First-principles data

With binary-encounter-Bethe (BEB) theory on G0W0 levels//ωB97X-D3(BJ), we obtain for gaseous Nb(O)Me3 (name: trimethyloxoniobium) (remark: not checked against measurements) a total electron-impact ionization cross section at 100 eV of 16.1 Å², a total electron-impact ionization cross section at 200 eV of 12.8 Å², a total electron-impact ionization cross section at 500 eV of 7.55 Å² and a total electron-impact ionization cross section at 1000 eV of 4.58 Å². With binary-encounter-Bethe (BEB) theory on G0W0 levels//ωB97X-D3(BJ), we obtain for gaseous BMe2(OH) (name: hydroxydimethylborane) (remark: not checked against measurements) a total electron-impact ionization cross section at 100 eV of 9.89 Å², a total electron-impact ionization cross section at 200 eV of 7.95 Å², a total electron-impact ionization cross section at 500 eV of 4.70 Å² and a total electron-impact ionization cross section at 1000 eV of 2.86 Å². Calculations on gaseous AsCl2(NHMe) (name: dichloro(methylamino)arsine) with binary-encounter-Bethe (BEB) theory on G0W0 levels//ωB97X-D3(BJ) (remark: not checked against measurements) yield a total electron-impact ionization cross section at 100 eV of 15.5 Å², a total electron-impact ionization cross section at 200 eV of 12.0 Å², a total electron-impact ionization cross section at 500 eV of 6.86 Å² and a total electron-impact ionization cross section at 1000 eV of 4.11 Å². With binary-encounter-Bethe (BEB) theory on G0W0 levels//ωB97X-D3(BJ), we obtain for gaseous BH3(NH3) (name: amminetrihydridoboron) (remark: not checked against measurements) a total electron-impact ionization cross section at 100 eV of 6.47 Å², a total electron-impact ionization cross section at 200 eV of 5.00 Å², a total electron-impact ionization cross section at 500 eV of 2.88 Å² and a total electron-impact ionization cross section at 1000 eV of 1.73 Å².